We ran r2SCAN+SOC on Rb3MoO3F3 (R3) and found that its VB spin splitting is 0.00 meV and its spin splitting ΔCB is 0.00 meV.
We ran r2SCAN+rVV10 on NpOCl2 (Immm) and found that its average QTAIM atomic volume of Np is 18.4 Å3, its average QTAIM atomic volume of O is 17.0 Å3 and its average QTAIM atomic volume of Cl is 29.9 Å3.
We ran r2SCAN+rVV10 shifted to the HSE06 gap on C18H19N (C2) and found that its threshold energy for direct absorption of 1 per micrometer is 4.18 eV, its computed optical absorption onset relative to Eg is 0.05 eV, its threshold energy for direct absorption of 10 per micrometer is 4.18 eV, its absorption coefficient at 589 nm from direct transitions is 0.00 per μm and its photovoltaic efficiency limit of a 0.5 μm film from direct optical transitions is 0.0 %.
When Fe3Co (P4/nmm) is calculated with r²SCAN, the average QTAIM atomic volume of Fe is 11.4 Å3 and the average QTAIM atomic volume of Co is 11.9 Å3.